Simulation summary

hybrid DFT (HSE06) gives ZnGa2S4 in I-42m an ω_max(Γ) of the simulation cell of 365.8 1/cm. DFT-PBEsol predicts that LuY2LaO6 in P3m1, No. 156 (-1.5% biaxial strain in the (0001) plane, other dimensions held) has a computed bandgap energy of 3.9 eV. MACE-MPA-0 (machine-learned potential) predicts that Cd7S3Te4 in Imm2, No. 44 has a lowest ω_opt(Γ) (< 0 if imaginary) of 23.16 1/cm. CAM-B3LYP predicts that VLi5O5 in C2/m, No. 12 (on the lattice of Li5NbO5) has a computed bandgap energy of 5.9 eV. DFT-PBEsol predicts that ZrAu3 in P63/mmc has a bulk modulus B0 of 164 GPa. hybrid DFT (HSE06) predicts that Ga2InP3 in Cmc2_1, No. 36 (+2.4% biaxial strain in the (100) plane, other dimensions held) has a computed bandgap energy of 1.7 eV. SCAN0 gives YCuSe2 in C2/m (on the lattice of ScCuSe2) a computed bandgap energy of 2.4 eV. PET-MAD-S 1.6 (machine-learned potential) gives Ga2Ru3W in P4/mmm, No. 123 a volume of 14 Å^3/atom. r2SCAN-L gives ordered Zr1.5Ti0.5BiAs in P3m1, No. 156 a density of states within about 0.2 eV of the Fermi energy of 0.352 states/eV per atom. vdW-DF2 predicts that CsNdO2 in R-3m (remark: doubtful: the run may have ended in a false, metastable or unconverged electronic or spin state) has a maximum atom-resolved spin moment of 2.899 Bohr magnetons. TPSS gives B19 TiAu in Pmma (-3% biaxial strain in the (100) plane, other dimensions held) a net magnetic moment μ of 0.4 μ_B/atom. DFT (r2SCAN) gives ordered Hf0.5Ti0.5N in P-3m1, No. 164 a heat of formation of -1.8 eV atom⁻¹. DFT-PBEsol gives rock-salt TiC in Fm-3m a bulk resistivity at room temperature of 12 μΩ·cm. In the lab, TiC (Fm-3m) shows a resistivity of 52 μΩ cm (NaCl type, 298 K). DFT-PBEsol predicts that TaWGeSi3 in Amm2, No. 38 has a lowest ω_opt(Γ) (< 0 if imaginary) of 129.6 1/cm, a λ of 0.219 and an electron mean free path λ (300 K) of 13.83 nm. r2SCAN+D3(BJ) predicts that SO2 in P2_12_12_1, No. 19 (at 4 GPa) has a cell parameter a of 3.883 Å, a b-axis length of 5.288 Å, a c lattice constant of 8.106 Å, a ρ_calc of 2.557 g/cm3, a ⟨dNN⟩ of 1.442 Å and a shortest O–neighbor distance in the first coordination shell of 1.439 Å. When SO2 (phase not stated) at ambient pressure is measured, the density is 1.9 g/cm³. r2SCAN+D3(BJ) predicts that 1T-PtSe2 has a density of states within about 0.4 eV of the Fermi energy of 0.189 states/eV per atom. AM05 gives AgCu3K2Cs2 in Pmm2, No. 25 a volume of 37 Å^3/atom. HSEsol+SOC gives InSnSb in P3m1 (-1.5% uniaxial strain along [0001]) a volume of 28 Å^3/atom. SCAN+rVV10 gives Ag2CaSe2 in P-3m1, No. 164 a heat of formation of -0.9 eV atom⁻¹. DFT (r2SCAN) predicts that HfCo2Ga in Fm-3m (remark: without LO-TO splitting) has a top zone-centre optical mode of 218 1/cm. optB88-vdW predicts that Ba2Zn2SiPb in Amm2 has a density of states within about 0.4 eV of the Fermi energy of 0.411 states/eV per atom. DFT-PBEsol predicts that Al3Cu4Hf in P4/mmm, No. 123 has a lowest ω_opt(Γ) (< 0 if imaginary) of 73.75 1/cm. N12 gives SrTeO4 in R-3m a hole effective mass mh* harmonically averaged over directions of 2.773 mₑ. DFT-PBEsol gives alpha-Ti (+1% uniaxial strain along [11-20], other dimensions held) (remark: without LO-TO splitting) a top zone-centre optical mode of 190 1/cm. revTPSS predicts that Ag3NiMg2 in R-3m, No. 166 (remark: doubtful: it includes the strain energy of another functional's geometry) has a heat of formation of 0.0 eV atom⁻¹. DFT-PBEsol predicts that ZrMoCN in P-6 has a heat of formation of -0.6 eV atom⁻¹. DFT (r2SCAN) gives Hg2MgSe2Te in Imm2, No. 44 (remark: without LO-TO splitting) a top zone-centre optical mode of 278 1/cm. RPA@r2SCAN gives V2HfC2 in R-3m, No. 166 a heat of formation of -0.6 eV atom⁻¹. TM predicts that In3Pd2CuY3 in P-6, No. 174 has a heat of formation of -0.7 eV atom⁻¹. DFT-PBEsol predicts that Al2Pt2LuMg in P-3m1, No. 164 (on the lattice of MgLaPt2Al2) has a ρ0λ along c of 12.69 10⁻¹⁶ Ω m². SevenNet-l3i5 (machine-learned potential) predicts that ordered Cd0.4Hg0.6Te in R3m, No. 160 (-3% biaxial strain in the (0001) plane, other dimensions held) has an E_strain of 17.43 meV per atom and a mean biaxial stress (tension positive) of -2.685 GPa. r2SCAN+D3(BJ) predicts that AsOF in Cc, No. 9 has a volume of 16 Å^3/atom.